* AuMoV2 (P4/nmm, No. 129): r2SCAN meta-GGA magnetic moment per atom 0.00 Bohr magnetons per atom
* BrO2Rb2 (C2/m, No. 12): r2SCAN+rVV10 magnetic moment per atom 0.00 Bohr magnetons per atom